Calculated properties

Formula & Space group & Case & Functional & Remark & Formation energy [eV] \\
\hline
Mo$_{15}$Ta & Pm$\bar{3}$m & neutral vacant molybdenum site (site 3 of 4), tantalum-rich, 32 atoms/cell & r²SCAN+SOC & doubtful: it includes the strain energy of another functional's geometry & 3.5 \\
Zn$_2$AcPN$_4$ & I$\bar{4}$2m & neutral vacant actinium site, 32-atom supercell, referenced to the pure elements & DFT-r2SCAN & - & 7.9 \\
Pb6Cd2SeTe7 & Pm & neutral Pb vacancy (site 1 of 6), 32-atom cell, from the pure elements & DFT-PBEsol & - & 1.7 \\
Mo$_2$FeCsO$_8$ & P$\bar{3}$ & neutral interstitial copper atom, 36-atom supercell, referenced to the pure elements & DFT-r2SCAN & not the ground state & 1.0 \\
InSbCl$_6$ & P312 & neutral interstitial helium atom, 24-atom supercell, referenced to the pure elements & r²SCAN+D4 & doubtful: it includes the strain energy of another functional's geometry & 0.2 \\
ZnCd$_6$Te$_7$ & R3m & neutral cadmium-on-tellurium antisite (site 7 of 7), 42-atom supercell, referenced to the pure elements & DFT-PBEsol & doubtful & 3.0 \\
FeRuMgP$_2$ & I$\bar{4}$m2 & neutral iron-on-magnesium antisite, 25-atom supercell, referenced to the pure elements & LAK & doubtful: it includes the strain energy of another functional's geometry & 1.0 \\
InSc$_2$Mg & Pmmm & neutral vacant scandium site, 32-atom supercell, referenced to the pure elements & DFT-PBEsol & - & 1.8 \\
Bi$_2$MgCaRb$_2$ & P$\bar{4}$m2 & neutral calcium-on-rubidium antisite, 24-atom supercell, referenced to the pure elements & DFT-PBEsol & - & 0.6 \\
Zn$_6$S$_3$Se$_2$Te & Cm & neutral tellurium-on-sulfur antisite (site 1 of 3), 36-atom supercell, referenced to the pure elements & DFT-r2SCAN & - & 1.1 \\
Ni$_2$W$_3$N & P4$_1$32 & neutral vacant tungsten site, 24-atom supercell, referenced to the pure elements & MACE-MPA-0 (machine-learned potential) & - & 1.5 \\
Sc2HfIr9 & P4/mmm & neutral B interstitial, 24-atom cell, from the pure elements & r²SCAN+D3(BJ) & - & -1.7 \\